Calculated properties

| crystal | symmetry | case | method | distance from the Rh atom to its nearest neighbour, Se (charge +2) [Å] | displacement of the Rh atom from the lattice site (charge +2) [Å] | distance from the Rh atom to its nearest neighbour, Se (charge +1) [Å] | displacement of the Rh atom from the lattice site (charge +1) [Å] | distance from the Rh atom to its nearest neighbour, Se (charge 0) [Å] | displacement of the Rh atom from the lattice site (charge 0) [Å] |
|---|---|---|---|---|---|---|---|---|---|
| MgZn3Se4 | P-43m | Rh on Zn's site, an ordered alloy | DD-RSH-CAM | 2.36 | 0.04 | 2.42 | 0.01 | 2.51 | 0.00 |